compound; space group; system; functional; result
Mn-Fe compound MnFe7; Cmmm; (100) surface, thickness t = 6.9 Å; DFT (r2SCAN); "D(E) averaged from about 0.2 eV below to about 0.2 eV above E_F 0.662 states/eV per atom; spin polarization ratio near the Fermi energy -52.89 %; largest single-site spin moment (m_max) 4.207 μ_B"
InTeS; Cmcm; P substituting for Te, 1 in 12; PET-OMAD-S (machine-learned potential); substitution energy 0.56 eV
Ca-Ag-In compound CaAg3In; I4mm; (100) surface, thickness t = 6.2 Å; DFT (PBEsol); D(E) averaged from about 0.2 eV below to about 0.2 eV above E_F 0.555 states/eV per atom
Fe3Co3Ni; I4mm; -; DFT (PBEsol); lowest q = 0 optical phonon frequency ν_opt (minus sign if imaginary) 82.19 1/cm